DFT results

* Be4ReGa (F-43m), Ge_Ga, site fraction 1/8: PBEsol density of states within about 0.4 eV of the Fermi level 0.444 states/eV per atom
* TiNbSi4 (Amm2): PBEsol density of states within about 0.4 eV of the Fermi level 0.405 states/eV per atom